Calculated properties

Crystal & Space group & Case & measured & Method & Remark & Result \\
\hline
SrTaNO2 & Pmc21 & -2% uniaxial strain along [010] & - & PBEsol & - & onset of strong absorption (10 per μm) 2.584 eV; reflectance at 589 nm 24.44 %; refractive index at 589 nm 2.904; extinction coefficient at 589 nm 0.361; refractive index at 193 nm 1.701; extinction coefficient at 193 nm 1.200 \\
BaAsF & Cmcm, #63 & - & - & PBEsol+D3(BJ) & doubtful: the k-mesh, or the interpolation on it, may be too coarse & density of states within about 0.2 eV of the Fermi level 0.174 states/eV per atom \\
Ga$_{3}$Sn$_{5}$ & Pmmm, #47 & - & - & r2SCAN & - & volume 23.9 Å³/atom \\
Mg$_{2}$CdZnSe$_{4}$ & Cm, #8 & - & - & r2SCANh & - & calculated band gap 2.59 eV \\
NiAgBi$_{4}$ & P4/mmm, #123 & on the lattice of NiAgIn4 & - & r2SCAN & - & mean distance to the nearest neighbour 2.725 Å; mean distance from the Bi site to its 9 nearest neighbours 2.966 Å \\
Co$_{3}$PdNi$_{2}$ & Amm2, #38 & - & - & EAM (force field) & - & lowest optical phonon at the zone centre (negative if imaginary) 88.20 cm⁻¹ \\
Ba$_{2}$SrY$_{3}$Ag$_{3}$In$_{3}$ & Imm2, #44 & - & - & SevenNet-0 (machine-learned potential) & - & energy of formation -0.28 eV/atom \\
Ge$_{2}$N$_{2}$O & Imm2, #44 & -1% biaxial strain in the (100) plane & - & HSE06@PBE & - & calculated smallest direct gap 4.618 eV \\
FeRhPtAu$_{5}$ & Pmm2, #25 & - & - & HSE06 & - & volume 16.3 Å³/atom \\
Mg$_{2}$NiGaO$_{6}$ & R3, #146 & +1% biaxial strain in the (0001) plane & - & vdW-DF2 & - & density of states within about 0.2 eV of the Fermi level 0.545 states/eV per atom; spin polarisation near the Fermi level -77.26 %; largest spin moment on one atom 0.186 μB \\
V2Rh2In & I4/mmm & - & - & PBEsol & - & energy of formation -0.37 eV/atom \\
InGa$_{2}$ & I4/mmm, #139 & +3% biaxial strain in the (001) plane & - & HSE12s & - & density of states within about 0.2 eV of the Fermi level 0.394 states/eV per atom; mean Fermi velocity 14.19 10⁵ m/s \\
ZrOTe & P6$_{3}$mc, #186 & - & - & TM & - & density of states within about 0.2 eV of the Fermi level 0.271 states/eV per atom \\
Cu$_{3}$AgGe$_{2}$S$_{4}$Se$_{2}$ & P1, #1 & - & - & PET-OMat-S (machine-learned potential) & - & volume 20.8 Å³/atom \\
K2CaSnO4 & P2/m & - & - & SevenNet-l3i5 (machine-learned potential) & - & volume 15.5 Å³/atom \\
IrNi$_{3}$Ge$_{2}$ & P3m1, #156 & - & - & optPBE-vdW & doubtful: it includes the strain energy of another functional's geometry & energy of formation -0.15 eV/atom \\
TaNi$_{2}$B$_{4}$ & Immm, #71 & - & - & SOGGA & - & volume 8.5 Å³/atom \\
Y$_{5}$ScGa$_{2}$O$_{2}$ & Amm2, #38 & - & - & SOGGA & - & calculated band gap 0.00 eV \\
PtSeO4 & Cmcm & - & - & GW (G0W0 from HSE06) & - & calculated smallest direct gap 1.777 eV \\
brookite (TiO$_{2}$) & - & - & TiO2 (anatase, I41/amd): hole mass 0.8 m_e (298 K) & PBEsol & - & hole mass (harmonic mean over directions) 1.470 m_e \\
IrAg$_{7}$ & Fm$\bar{3}$m, #225 & on the lattice of IrPd7 & - & HSE06 & - & calculated band gap 0.00 eV \\
IrCuAl & Imma & - & - & r2SCAN+rVV10 & - & density of states within about 0.2 eV of the Fermi level 0.405 states/eV per atom \\
pseudobrookite-type MgTi$_{2}$O$_{5}$ & - & +0.8% biaxial strain in the (010) plane & unstrained MgTi2O5 (pseudobrookite, Cmcm): band gap 3.4 eV & GFN1-xTB (tight binding) & - & calculated band gap 1.82 eV \\
Rh$_{6}$PdCu & C2, #5 & - & - & r2SCAN & - & density 11.99 g/cm³; mean distance to the nearest neighbour 2.651 Å; lattice constant a 8.477 Å; lattice constant b 11.38 Å; lattice constant c 7.582 Å; β of the conventional cell 116.6 ° \\
Sn5GeC4 & Cm & - & - & MACE-MPA-0 (machine-learned potential) & - & energy of formation 0.72 eV/atom \\
GdCoPbSi2 & Aem2 & at 7.5 GPa & - & PBEsol+DMFT & - & largest lasting moment of a d shell in the paramagnet 0.072 μB; largest instantaneous moment of a d shell 1.306 μB; mass enhancement of the quasiparticles 1.100 \\
YCoF$_{6}$ & R$\bar{3}$, #148 & on the lattice of InCoF6 & - & r2SCAN & - & net moment 0.50 μB/atom \\
Co$_{7}$Ga & I4/mmm, #139 & - & - & PBEsol & - & lowest optical phonon at the zone centre (negative if imaginary) 130.3 cm⁻¹ \\
MgCd5S3Te3 & P3m1 & - & - & PBEsol & - & bulk modulus 47 GPa \\
CoNi4Cu3 & Cmmm & - & - & LDA & - & calculated band gap 0.00 eV \\
CsY$_{5}$S$_{8}$ & C2/m, #12 & -2.4% biaxial strain in the (001) plane & - & r2SCAN & - & longest distance from Cs to its first shell of neighbours 4.156 Å; strain normal to the (001) plane 1.837 % \\
Ni$_{3}$Pt$_{4}$Cu & P4/mmm, #123 & - & - & PBEsol & - & net moment 0.41 μB/atom \\